Simulation summary

| Crystal | Case | Method | Remark | Result |
|---|---|---|---|---|
| Sn substitution for Ni at the coincidence-lattice interface between NiAl(110) and O-terminated α-quartz SiO₂(0001) | solute on an Ni site, 0.9 Å from the interface, 1.74 nm²/solute, 15:8 matched surface cells, rotated 30°, SiO₂ strained by 2.9%/0.8% | r2SCAN | not checked against measurements; an idealized interface, with no sites tried inside the SiO2; the partner has distorted | impurity segregation energy with respect to a substitutional lattice site in bulk NiAl (negative if bound) -3.44 eV |
| Zn replacing Ni at the Σ9 (221) symmetric tilt boundary about [11̄0] in CsCl-type NiAl | one segregated atom for every 0.74 nm² of boundary | PBEsol | not checked against measurements | solute segregation energy to the energetically preferred site from a substitutional site in bulk NiAl (negative if bound) -0.76 eV |